Simulation summary

| Compound | System | Functional | Remark | Smallest-magnitude principal value of the ²⁷Al hyperfine tensor [MHz] | Intermediate-magnitude principal value of the ²⁷Al hyperfine tensor [MHz] | Largest-magnitude principal component of A(²⁷Al) [MHz] |
|---|---|---|---|---|---|---|
| aluminum nitride | C_N–Li_Al pair, charge 0, spin 1/2, about Cs symmetry, nucleus: Al with 4 N at 1.86 to 2.04 Å, 3.21 Å from the atom with the most spin, mean of 2 alike | DFT-HSE06 | this charge is never the stable one; the isotropic part lacks core polarization | 25.5 | 25.7 | 35.5 |